First-principles data

[HISS+SOC] AgS2 (Pa-3), (001) surface, 6.1 Å film: work function = 5.89 eV
[MS-B86bl] MgYSn2 (P4/mmm), neutral Mg-on-Sn antisite, 32-atom cell, from the pure elements (remark: doubtful: it includes the strain energy of another functional's geometry): formation energy = 0.45 eV
[TPSS] GeBi2Se4 (R3m), 2D sheet, 1-layer slab (remark: doubtful: it includes the strain energy of another functional's geometry): formation energy = -0.35 eV per atom
[PBEsol] RhCo4Pt3 (C2/m) (remark: without LO-TO splitting): highest zone-center phonon frequency = 273 cm⁻¹
[HSE06] HfZrVS6, Cr atom occupying a vanadium lattice site in a sheet, 1 in every 4 substituted (remark: doubtful: the moment doesn't fit the electron count, so bands are partly filled on this k-mesh): theoretical widest gap near the Fermi level = 0.928 eV, theoretical gap between filled and empty levels = 0.000 eV, net spin moment of the cell = 5.999 μB, largest spin moment on one atom = 2.864 μB
[r²SCAN+D3(BJ)-ATM] BaTeO4 (P2_1/c), H atom occupying an O lattice site (site 3 of 4), 1 in every 32 substituted (remark: doubtful: it includes the strain energy of another functional's geometry): substitution energy = 3.72 eV
[MS-PBEl] MoAl5 (R-3c): density of states within about 0.4 eV of the Fermi level = 0.253 states/eV per atom
[LDA] HfTi3C2N2 (P4/mmm), Sn atom occupying a Ti lattice site (next to 4 C and 2 N), 1 in every 12 substituted: density of states within about 0.4 eV of the Fermi level = 0.303 states/eV per atom
[HSEsol] FePdNi4 (C2/m): net magnetic moment = 1.15 μB per atom
[MS-PBEl] Zn7Al (C2/m), neutral Zn vacancy (next to 12 Zn), 32-atom cell: density of states within about 0.4 eV of the Fermi level = 0.318 states/eV per atom
[r²SCAN] Fr2CuF5 (P4/mmm), O atom occupying a F lattice site (5-fold site), 20% O-doped (remark: doubtful: the k-mesh, or the interpolation on it, may be too coarse): net spin moment of the cell = 2.338 μB, largest spin moment on one atom = 0.936 μB
[r²SCAN] TiMnS4 (P2/m), sheet, 2 layers: net magnetic moment = 0.50 μB per atom
[PBEsol] Au5In6Sb4 (P1), Pb atom occupying an In lattice site (site 5 of 6), 1 in every 12 substituted: density of states within about 0.4 eV of the Fermi level = 0.379 states/eV per atom
[BLYP] Hf2Ga2Al(1 0 0) (Fdd2), slab thickness = 11.6 Å: density of states within about 0.2 eV of the Fermi level = 0.629 states/eV per atom
[PBEsol] Ca6MoO8 (Fm-3m), neutral O vacancy (6-fold site), relative to the pure elements, supercell of 30 atoms: formation energy = 7.01 eV
[rVV10] Ti2NbMoSe8 (P1), Sb atom occupying a Se lattice site (site 1 of 4), 1 in every 32 substituted: substitution energy = 1.73 eV